Simulation summary

Compound; Symmetry; Case; Theory; Remark; Result
C; Fd-3m; Al_C at the (111) intrinsic stacking fault, q = 0, including its carrier, as in heavily doped material; PBEsol on rescaled r²SCAN geometries (VASP); not checked against measurements; E_seg at the site nearest the fault plane, negative for binding -0.657 eV
Hf; P6_3/mmc; C interstitial at the (0001) I2 stacking fault; PBEsol on r²SCAN geometries; not checked against measurements; E_seg at the most favorable fault site, negative for attraction to the fault -0.106 eV
Sc in place of one Rh atom in the top plane of the Rh(110) surface; -; -; BEEF-vdW on rescaled rev-vdW-DF2 geometries; "the same calculation in rev-vdW-DF2 missed its lab check on pure metals; reference state: run without spin, though it may be magnetic"; segregation energy relative to the equivalent site 5.2 Å below the surface (negative if this site is favored) -0.61 eV
Au; Fm-3m; He interstitial at the (111) intrinsic stacking fault; RPBE on rescaled r²SCAN geometries (VASP); not checked against measurements; E_seg at the most favorable fault site, negative for attraction to the fault -0.161 eV
Ru; Fm-3m; Ir replacing Ru at the coherent twin interface with (111) twin plane; DFT-r2SCAN; not checked against measurements; "E_seg at the site nearest the fault plane, negative for binding 0.148 eV; segregation energy at the lowest-energy site near the fault (negative = bound) 0.005 eV"
one Nb atom filling a single Cu vacancy 1.0 Å beneath the Al-terminated (001) facet of CuAl2 (θ); -; -; r²SCAN+rVV10 on rescaled rev-vdW-DF2 geometries; "the same calculation in rev-vdW-DF2 missed its lab check on pure metals; reference state: a whole plane shifted sideways, so it may depend on the slab's size"; segregation energy relative to the equivalent site 3.5 Å below the surface (negative if this site is favored) -0.84 eV
scandium substituting for a single nickel atom 0.7 Å beneath the nickel-terminated (100) surface of delta-Ni2Si; -; unit cell with b < a < c, Sc leaves the site during geometry optimization; r²SCAN+rVV10 on rescaled rev-vdW-DF2 geometries; "the same calculation in rev-vdW-DF2 missed its lab check on pure metals; run without spin, though it may be magnetic; reference state: a whole plane shifted sideways, so it may depend on the slab's size"; segregation energy relative to the equivalent site 3.8 Å below the surface (negative if this site is favored) -1.24 eV
CSi; F-43m; S_Si at the (111) intrinsic stacking fault, charge state 0; r²SCAN (VASP); "not checked against measurements; a lower structure may be missing"; "E_seg at the site nearest the fault plane, negative for binding 0.060 eV; segregation energy at the lowest-energy site near the fault (negative = bound) 0.028 eV; change in the fault energy per 1% of sites (of the Si sites, estimated for a dilute random solution) 6.1 mJ/m²"
Ti substituting for one N atom in the outermost layer of the TiN(100) surface; -; Ti moves off-site on relaxation; RPBE on rescaled rev-vdW-DF2 geometries; "the same calculation in rev-vdW-DF2 missed its lab check on pure metals; magnetic, but relaxed without spin; metastable, as the impurity lies lower away from the site; reference state: run without spin, though it may be magnetic"; segregation energy relative to the equivalent site 4.3 Å below the surface (negative if this site is favored) -3.85 eV
Pt; Fm-3m; H interstitial at the (111) coherent twin boundary; DFT-r2SCAN; not checked against measurements; E_seg at the most favorable fault site, negative for attraction to the fault -0.074 eV
Re; P6_3/mmc; substitutional Au solute on the Re site at the (0001) deformation fault (I2); DFT-r2SCAN; not checked against measurements; "E_seg at the site nearest the fault plane, negative for binding 0.240 eV; segregation energy at the lowest-energy site near the fault (negative = bound) 0.030 eV"
GaP; F-43m; interstitial Cu at the coherent twin boundary on (111), a rotation twin, charge +1; PBEsol on rescaled r²SCAN geometries (VASP); "not checked against measurements; uncertain by about 0.005 eV from the potential step across the fault"; minimum segregation energy over sites in the planar fault, for the side of the polar fault on which the defect has the lower energy, negative if bound to the fault -0.019 eV